transition-state theory on ωB97M-V//r2SCAN+rVV10 gives the reaction O-H* + Hf(MeCp)2Me(OMe) → O-Hf(MeCp)2Me* + MeOH (Hf(MeCp)2Me(OMe) = methoxo(methyl)bis(methylcyclopentadienyl)hafnium) at a full inhibitor layer of ethanol (bound by EtOH + OH* → C2H5O* + H2O; 5.9 per nm²), less one molecule per cell, on amorphous HfO2 surface bearing 6.7 OH groups per nm² (1.19 nm² supercell, gas pressure 10 Pa) (remark: not checked against measurements; a spectator ligand has slipped on or left its metal; one patch of a glass that a learned potential made; with estimated vibrations) a log10 of the rate constant of the reaction from the adsorbed state in s⁻¹ (250 °C) of -17.3. rev-vdW-DF2//r2SCAN+rVV10 predicts that an inhibitor layer of iodoethane (bound by EtI → C2H5* + I*) on pristine TiN(100) (surface cell area 1.78 nm²) (remark: r2SCAN+rVV10 missed its lab check on layers' densities and losses; its electronic state is in doubt) has a saturation coverage (until sites run out or further molecules gain over 0.6 eV less than the first) of 2.2 molecules per nm².